DFT results

r2SCAN meta-GGA run on Bi1 K2 Na1 (P63/mmc) finished: mh* (harmonic average over directions) = 0.616 mₑ, G_Hill = 9.52 GPa, modulus of elasticity (Hill average) = 23.29 GPa, elastic stiffness c11 = 30.39 GPa, elastic stiffness c12 = 8.39 GPa
r2SCAN meta-GGA run on Ag2 Al2 S1 Te3 (Pc), P1-ordered, unlike-pair fraction 42% finished: ΔHf = -0.53 eV atom⁻¹